First-principles data

| formula | symmetry | case | observed | functional | result |
|---|---|---|---|---|---|
| rock-salt PuSb | - | - | density 9.86 g/cm³ (fcc), a = 6.24 Å | PBEsol | crystallographic density D<sub>x</sub> 10.41 g/cm3; ⟨d<sub>NN</sub>⟩ 3.078 Å; cell parameter a 6.157 Å; shortest Pu–X distance (X any atom) 3.078 Å |
| ZnNiO<sub>2</sub> | R3m, #160 | moments alternating up-down-up-down | - | WC | magnetic moment per atom 0.0 μ_B/atom |